Computed values

We ran r²SCAN+U on K2MnO3 [Cmcm] and found that its largest atomic magnetic moment is 2.40 μ_B, its magnetization is 0.00 T and its FM stabilisation energy against the most favourable competing order is -11 meV per magnetic atom. When tetragonal Sr2FeO3F [P4/mmm] is calculated with r²SCAN+U, the net magnetization is 0.0 Bohr magnetons per atom.